Crystal  Symmetry  Functional  Result
Sc3RuCoAl3Ga  P-6  DFT (PBEsol)  DOS near E_F (about ±0.4 eV) 0.575 states/eV per atom
BaFeMnP2  I-4m2  r2SCAN meta-GGA  DOS near E_F (about ±0.4 eV) 0.369 states/eV per atom; spin polarization near the Fermi level -14.72 %; maximum site-projected spin moment 3.692 μB